PdZrF<sub>6</sub> in R-3, no. 148, at a pressure of 1.5 GPa; DFT (PBEsol); near-Fermi-level density of states (DOS, window half-width ≈ 0.2 eV) 1.028 states/eV per atom
NiZn<sub>2</sub>Cu<sub>4</sub> in R3m, no. 160; optPBE-vdW; near-Fermi-level density of states (DOS, window half-width ≈ 0.2 eV) 0.430 states/eV per atom
half-Heusler MgCuSb in F-43m, +3% biaxial strain in the (001) plane; DFT (PBEsol); near-Fermi-level density of states (DOS, window half-width ≈ 0.2 eV) 0.152 states/eV per atom; average electron speed at the Fermi level 6.420 10⁵ m/s; E<sub>strained</sub> − E<sub>unstrained</sub> 12.32 meV atom⁻¹; half-trace of the in-plane stress tensor (compression negative) 3.211 GPa
Ta6Mo in I4/mmm, at 1.5 GPa; revTPSS; near-Fermi-level density of states (DOS, window half-width ≈ 0.2 eV) 1.180 states/eV per atom